Calculated properties

| Compound | Space group | Case | Theory | Remark | Result |
|---|---|---|---|---|---|
| rhombohedral InSnTe | R-3m, no. 166 | - | SevenNet-l3i5+D3(BJ) (machine-learned potential) | without LO-TO splitting | highest optical phonon frequency at Γ 194 cm^-1 |
| MgPb3S4 | C2/m | +2% biaxial strain in the (001) plane | r2SCAN | - | electron band mass 0.28 m_0 |
| tetragonal FeCo2Al3 | I4/mmm, no. 139 | I4/mmm order with 56% unlike pairs | EAM (force field) | - | average volume per atom 13.1 A^3/atom |
| orthorhombic MnB4 (manganese tetraboride) | Pnnm, no. 58 | - | PBEsol | - | distance from manganese to the furthest atom in its first coordination sphere 2.226 angstrom |
| L12 AgCu3 | - | on the lattice of PdCu3 | OFR2 | - | calculated energy gap 0.00 eV |
| rhombohedral LuAlH6 | R-3m, no. 166 | at 8 GPa | LDA | doubtful | electron band mass 0.26 m_0 |
| Y2PdPtGa4Al8 | I4/mmm | - | PBEsol | - | calculated energy gap 0.00 eV |
| hexagonal Sc3Cu2Ag3 | P-62m, no. 189 | - | PBEsol | - | mean density of states in a window of roughly ±0.2 eV centred on E_F 0.641 states/eV per atom; G_Hill 39.43 GPa; VRH-averaged elastic modulus E 104.1 GPa; C11 165.1 GPa; C12 71.69 GPa; C13 73.06 GPa |